According to DFT (LDA), the ZrTi$_2$In$_5$ (100) surface in I4/mmm (d$_{slab}$ = 8.5 Å) has an electron work function of 4.4 eV.
At the DFT-r2SCAN level, the MnCo$_4$Al$_5$ (101) surface in P4/mmm (d$_{slab}$ = 11.1 Å) (remark: doubtful) shows an electron work function of 4.1 eV.